DFT results

compound	case	functional	remark	result
B1 CaO with 1 substitutional Zn on the Ca sublattice per 16-formula-unit supercell	all stresses zero, Im-3m, pseudo-cubic a ≤ b ≤ c	PBEsol	not checked against measurements; functionals give different space groups	unit-cell dimension a 4.735 Å; b lattice parameter 4.735 Å; cell parameter along the c axis 4.735 Å; V/f.u. 26.54 Å^3
Sc,F-codoped polar orthorhombic Hf₀.₅Zr₀.₅O₂ (Pca2₁) with Sc on 3.12% of cation sites and F on 1.56% of anion sites	fully relaxed Zr₁₆Hf₁₅ScO₆₃F supercell, one special quasi-random structure	r2SCAN	not checked against measurements	a-axis length 5.265 Å; unit-cell parameter b 5.050 Å; unit-cell edge c 5.081 Å
arsenic-substituted GaN in the layered hexagonal structure held planar, with 2.08% of anion sites occupied by As	Ga₄₈N₄₇As cell at its equilibrium lattice parameters	LDA	not checked against measurements	a-axis length 3.291 Å; unit-cell edge c 4.747 Å
rock-salt AlN co-doped with 4.17 at.% Sr and 4.17 at.% Hf (cation basis)	fully relaxed Al₄₄Sr₂Hf₂N₄₈ supercell, one special quasi-random structure	r2SCAN+rVV10	not checked against measurements	a-axis length 4.129 Å